1. HfO2/SiO2 on Si0.5Ge0.5(001) strained to Si, Si dangling bond (backed by one Ge, one O and one Si) with added Cl (charge 0; 0.2 Å into the Si0.5Ge0.5 from the Si0.5Ge0.5/SiO2 interface at the channel's upper face; nearest its centre are Cl at 1.0 Å, Si at 1.0 Å and O at 2.3 Å) in a stack: PBEsol on HSE06 geometries (remark: atoms' shifts narrowly missed their lab check; one small model of the interface; the alloy is an ordered stand-in) initial-state Si 2p binding-energy shift caused by the defect (one atom 1.0 Å from the defect's centre) 0.70 eV, initial-state O 1s binding-energy shift caused by the defect (one atom 2.3 Å from the defect's centre) 0.19 eV, initial-state Ge 2p binding-energy shift caused by the defect (one atom 2.7 Å from the defect's centre) 0.01 eV, initial-state Si 2p binding-energy shift caused by the defect (one atom 2.8 Å from the defect's centre) 0.03 eV, initial-state O 1s binding-energy shift caused by the defect (one atom 3.0 Å from the defect's centre) -0.07 eV, initial-state O 1s binding-energy shift caused by the defect (one atom 3.2 Å from the defect's centre) -0.08 eV